Calculated properties

gas-phase reaction B(SiH3)Cl2 → B(SiH3)Cl + Cl by PBE0-D3(BJ) -> B-Cl bond length to the leaving ligand in the reactant 1.744 Å, cumulative Wiberg-Mayer bond order of the leaving ligand to the remaining fragment 1.26, relaxed force constant (1/compliance constant) of the scissile bond 341 N/m, total Bader charge of the departing ligand in the reactant complex -0.70 e, D_e to unrelaxed fragments 500 kJ/mol